Crystal  Method  Computed E_g (direct) [eV]  measured
monoclinic indium digermanate  PBEsol+D3(BJ)  2.004  band gap = 4.43 eV